- amorphous Ga-Zn-O with Ga:Zn = 5:1, O atom (neighbours Ga at 1.87 Å (which has 4 O), Ga at 1.96 Å (5 O), Ga at 2.00 Å (4 O), Ga at 2.25 Å (5 O); 2.92 Å from the defect) at an O vacancy (charge +2; the missing O was bonded to 3 Ga; nearest metals Ga at 2.3 Å, Ga at 2.3 Å, Ga at 2.9 Å, Ga at 3.0 Å and Zn at 3.3 Å): r²SCAN with half a core hole (remark: such values missed their lab check; a learned potential made the glass; includes a lasting rearrangement of the glass) shift of the onset of the O K-edge absorption (relative to the same atom without the defect) -0.89 eV, shift of the centroid of the O K-edge absorption (relative to the same atom without the defect) -0.05 eV
- supported Sn_4 cluster on bare NiAl(110), lowest form found, unreacted with the surface: r²SCAN+rVV10 (remark: this method missed its lab check) binding energy per atom against isolated adatoms (positive if bound) 0.22 eV, energy to detach one atom as an isolated adatom 0.40 eV, binding energy per atom against free atoms (positive if bound) 4.09 eV, energy to split into adsorbed clusters of 2 and 2 atoms 0.42 eV
- monoclinic (P21/c) HfO2 with Sc on 6.25% of the cation sites and H on 3.12% of the anion sites, stress-free, one quasi-random Hf30Sc2O62H2 cell: r²SCAN+rVV10 effective coordination number of Sc 6.8, mean bond length of Sc 2.143 Å, effective coordination number of Hf 6.7, mean bond length of Hf 2.123 Å, effective coordination number of O 3.5, mean bond length of O 2.125 Å
- α-quartz SiO2 in #154, Zr on the Si site paired with N on the O site (Zr_Si–N_O), in its lowest form at each charge: DFT-HSE06 (remark: depends on the cell's size; not checked against measurements) lowest principal value of the elastic dipole (positive if it expands the crystal) (charge +1, Fermi level at the valence band top) -18.3 eV, middle principal value of the elastic dipole (positive if it expands the crystal) (charge +1, Fermi level at the valence band top) 4.7 eV, highest principal value of the elastic dipole (positive if it expands the crystal) (charge +1, Fermi level at the valence band top) 16.4 eV
- hexagonal Co in #194, cleavage through a sheet of Ca on Co sites in the (0001) plane, 4.78 Ca per nm² or 1 per 4 primitive cells of the plane, neutral cell, cut between atomic planes 1.98 Å apart: DFT-PBEsol (remark: this method missed its lab check) change in the relaxed work of separation per Ca atom (its segregation energy from the crystal to the new surface, negative if it embrittles) -3.96 eV, relative change in the relaxed work of separation (from the pure crystal's) -59.8 %
- amorphous Ga-Zn-O with Ga:Zn = 1:2, O atom (bonded to 2 Ga and 2 Zn at 1.89 to 2.20 Å), defect-free, quenched sample 5: HSE06 on r²SCAN geometries (remark: such values missed their lab check; a learned potential made the glass) quadrupole coupling C_Q of ¹⁷O 2.12 MHz
- the second intermediate in the aqueous cleavage of the Si-O bond of Si(OH)F2-OH by H3PO4 with H3O⁺, 3 further explicit waters, etchant at 1 mol/L, its parts already together, associative path; at this point: adduct: B3LYP-D4/C-PCM Si-O distance (bond to the leaving group) 1.864 Å
- Hf interstitial in a-Ni50Ta50, relaxed from the largest voids, mean over sites: DFT-r2SCAN (remark: not checked against measurements; a learned potential made the glass) solution energy (against bulk Hf) 0.40 eV
- tetragonal NbAs in #109, free-standing 1.13 nm thick (112) film, 10 atomic layers, unlike faces with the top one Nb-terminated, with 3.2 N atoms/nm² adsorbed in an ordered layer on the top face, 300 K, current along [11-1]: RPBE on rescaled r²SCAN geometries (remark: not checked against measurements; functionals differ widely on its moments) ballistic conductance per width 2.77 G₀/nm, ballistic conductance per cross-sectional area 0.188 ×10¹⁵ S/m², ratio to the bulk's ballistic conductance per area 5.90, ratio to the bulk's conductivity (at the same constant relaxation time) 3.32, ratio to the clean film's ballistic conductance (along the same crystal direction) 0.834
- Al2O3 on cation-terminated In0.5Ga0.5As(001), O atom (bonded to 3 Al at 1.77 to 1.80 Å; 2.3 Å from the defect's centre; 2.7 Å into the amorphous Al2O3 from the interface) at an O vacancy (charge 0; 1.7 Å into the amorphous Al2O3 from the interface) in a stack: r²SCAN ΔSCF on HSE06 geometries (remark: atoms' shifts narrowly missed their lab check; one small model of the interface; the alloy is an ordered stand-in; includes a wider rearrangement of the stack; its carriers may lie in a trap of the stack's own) core-level O 1s binding-energy shift (relative to the mean line inside the amorphous Al2O3 without the defect) 0.86 eV
- 2×1 reconstructed (001) surface of 3C-SiC covered with H, neutral S atom on C's site, 1.52 nm² cell: rev-vdW-DF2//r²SCAN+rVV10 (remark: r2SCAN+rVV10 missed its lab check) segregation energy from the eighth atomic layer to the second atomic layer (negative if favourable) -0.04 eV, segregation energy from the eighth atomic layer to the fourth atomic layer (between the dimer rows) (negative if favourable) 0.10 eV, segregation energy from the eighth atomic layer to the fourth atomic layer (under a dimer row) (negative if favourable) 0.63 eV, segregation energy from the eighth atomic layer to the sixth atomic layer (negative if favourable) 0.20 eV
- an isolated pair of neutral Os and Tl atoms, lowest electronic state found, relative to the separate atoms: scalar-relativistic CCSD(T) (remark: not checked against measurements; lacks spin-orbit coupling, which matters here; less sure, as one determinant describes the pair poorly) interaction energy (1.6 Å apart) 27.40 eV, interaction energy (1.8 Å apart) 11.03 eV, interaction energy (2.2 Å apart) -0.054 eV